DFT results

Ta7Rh6 (R-3m) by PET-MAD-S 1.6 (machine-learned potential) -> elastic constant C44 87.18 GPa, Poisson's ratio (Hill average) 0.300, longitudinal speed of sound in a polycrystal 5.117 km/s, transverse speed of sound in a polycrystal 2.734 km/s, elastic Debye temperature 360.4 K
AgCu2Al4 (I4mm) by PET-MAD-S 1.6 (machine-learned potential) -> elastic constant C44 13.54 GPa, Poisson's ratio (Hill average) 0.373, longitudinal speed of sound in a polycrystal 4.904 km/s, transverse speed of sound in a polycrystal 2.206 km/s, elastic Debye temperature 302.7 K